hybrid DFT (HSE06) gives EuCl₄ (C2/m, monoclinic) a calculated energy band gap of 1.1 eV. hybrid DFT (HSE06) gives PtPrF₇ (P2₁/c, monoclinic) (remark: 4f levels left out) a calculated energy band gap of 4.8 eV. r2SCAN+U predicts that poitevinite (CuSO₄·H₂O) has a calculated energy band gap of 2.4 eV. hybrid DFT (HSE06) predicts that Ni3Sn(PO4)4 (Pm) has a calculated energy band gap of 0.7 eV. DFT (r2SCAN) gives IrFeMnTa (F-43m, cubic) a calculated energy band gap of 0.0 eV. r2SCAN+U predicts that CaCo2O2(PO4)2 (Fddd) has a calculated energy band gap of 0.0 eV. GW (G0W0 from r2SCAN) gives BaAs₂O₆ (C2/c, monoclinic) a calculated energy band gap of 6.0 eV. hybrid DFT (HSE06) gives RuRh₃Sr₈O₁₆ (I-4, tetragonal) a calculated energy band gap of 0.8 eV. hybrid DFT (HSE06) predicts that PaLaCa₂N₄ (P2/m, monoclinic) has a calculated energy band gap of 2.0 eV. hybrid DFT (HSE06) gives Ca₁₀VO₂₄P₅F₂ (Pm, monoclinic) a calculated energy band gap of 5.6 eV. hybrid DFT (HSE06) gives ordered Cs₀.₇₅Rb₀.₂₅Au (Pmmm, orthorhombic) a calculated energy band gap of 0.8 eV. DFT (r2SCAN) gives SnGa₅Mg₄ (P4/mmm, tetragonal) a calculated energy band gap of 0.0 eV. hybrid DFT (HSE06) gives V₂Ti₂GaS₈ (Imm2, orthorhombic) a calculated energy band gap of 0.9 eV. hybrid DFT (HSE06) gives Nb2Co2GaBi (I-42d) a calculated energy band gap of 1.3 eV. GW (G0W0 from r2SCAN) gives beta-PbO (Pbcm) a calculated energy band gap of 3.2 eV. When it is measured, the band gap is 2.67 eV (orthorhombic, 300 K, indirect). hybrid DFT (HSE06) gives FeYCsCl₆ (C2, monoclinic) a calculated energy band gap of 3.9 eV. hybrid DFT (HSE06) predicts that La₃PbO₆ (R-3, rhombohedral) has a calculated energy band gap of 2.9 eV. hybrid DFT (HSE06) predicts that TlRbS₄ (P1, triclinic) has a calculated energy band gap of 2.5 eV. hybrid DFT (HSE06) gives SrPu2H8 (C2/m) a calculated energy band gap of 2.5 eV. DFT (r2SCAN) gives Pd₈Mn₂As (P4/mmm, tetragonal) a calculated energy band gap of 0.0 eV. hybrid DFT (HSE06) gives Ru₂La₂CP₂ (C2/m, monoclinic) a calculated energy band gap of 0.0 eV. GW (G0W0 from r2SCAN) predicts that β-Co2As2O7 (C2/m) has a calculated energy band gap of 3.4 eV. hybrid DFT (HSE06) predicts that CaRb₄Br₆ (R-3c, rhombohedral) has a calculated energy band gap of 5.5 eV. DFT (r2SCAN) predicts that ordered TaIrSn₀.₅Si₀.₅ (Pm, monoclinic) has a calculated energy band gap of 1.0 eV.